DFT results

amorphous GaZnO_x (Ga/Zn = 5/1), H atom (neighbours Ga at 1.62 Å (which has 3 O), Ga at 1.95 Å (3 O); nearest O at 2.70 and 2.72 Å) at an O vacancy holding one H (charge 0; as H on metal; the missing O was bonded to 3 Ga; nearest metals Ga at 1.7 Å, Ga at 2.2 Å, Ga at 2.3 Å, Zn at 3.2 Å and Ga at 3.5 Å) / LAK on r²SCAN geometries (remark: not checked against measurements; a learned potential made the glass; this form is never the stable one in HSE06) / Fermi contact term of the ¹H hyperfine interaction 22.5 MHz / weakest principal hyperfine coupling to the hydrogen-1 nucleus 9.8 MHz / second-strongest principal hyperfine coupling to the hydrogen-1 nucleus 10.3 MHz / ¹H HFCC (largest-magnitude principal component) 47.3 MHz
a-InGaZnO₄, H atom (neighbours Ga at 1.56 Å (which has 4 O); nearest O at 2.82 and 2.83 Å) at an O vacancy holding one H (charge 0; as H on metal; the missing O was bonded to 2 Ga and 1 Zn; nearest metals Ga at 1.9 Å, Zn at 2.5 Å, Ga at 2.9 Å, Ga at 3.0 Å and In at 3.6 Å) / HSE06 on r²SCAN geometries (remark: not checked against measurements; a learned potential made the glass; this form is never the stable one in HSE06) / Fermi contact term of the ¹H hyperfine interaction 3 MHz / weakest principal hyperfine coupling to the hydrogen-1 nucleus 1.5 MHz / second-strongest principal hyperfine coupling to the hydrogen-1 nucleus 1.8 MHz / ¹H HFCC (largest-magnitude principal component) 5.7 MHz
amorphous In-Ga-Zn oxide (In:Ga:Zn = 3:1:2), H atom (neighbours In at 1.89 Å (which has 4 O), In at 1.91 Å (5 O); nearest O at 2.33 and 2.35 Å) at an O vacancy holding one H (charge 0; as H on metal; the missing O was bonded to 3 In and 1 Ga; nearest metals Zn at 1.7 Å, Ga at 1.8 Å, In at 2.5 Å, Zn at 2.9 Å and Zn at 3.5 Å) / HSE06 on r²SCAN geometries (remark: not checked against measurements; a learned potential made the glass; this form is never the stable one in HSE06) / Fermi contact term of the ¹H hyperfine interaction 17.2 MHz / weakest principal hyperfine coupling to the hydrogen-1 nucleus 16.4 MHz / second-strongest principal hyperfine coupling to the hydrogen-1 nucleus 16.6 MHz / ¹H HFCC (largest-magnitude principal component) 18.5 MHz
amorphous GaZnO_x (Ga/Zn = 1/1), H atom (neighbours Zn at 1.72 Å (which has 5 O), Zn at 1.81 Å (4 O); nearest O at 2.49 and 2.53 Å) with the most spin in its sphere at interstitial H (charge 0; as H on metal; nearest metals Zn at 1.7 Å, Zn at 1.8 Å, Ga at 3.2 Å, Ga at 3.3 Å and Ga at 3.3 Å) / HSE06 on r²SCAN geometries (remark: a learned potential made the glass; the structure isn't a minimum in HSE06; this form is never the stable one in HSE06) / Fermi contact term of the ¹H hyperfine interaction 864 MHz / weakest principal hyperfine coupling to the hydrogen-1 nucleus 860 MHz / second-strongest principal hyperfine coupling to the hydrogen-1 nucleus 863 MHz / ¹H HFCC (largest-magnitude principal component) 868 MHz